1. Ba₅Sb₂O₂(1 0 0) surface (space group Cc, No. 9): r2SCAN+rVV10 (remark: may be polar) surface energy 0.49 J m-2
2. Li₄Ni₃Sn(PO₄)₄ (space group Pm, No. 6): r2SCAN+U mean atomic volume 10.7 Å³/atom